DFT results

silver aluminum diselenide (space group No. 115)
functional: r²SCAN
density: 4.94 g cm⁻³
energy above the convex hull of competing phases: 37 meV per atom
cohesive energy: 3.58 eV atom⁻¹
lab value: AgAlSe2 (chalcopyrite, I-42d): density = 5.07 g/cm³ (X-ray)

AlInPt (space group No. 166)
functional: r²SCAN
heat of formation: -0.76 eV atom⁻¹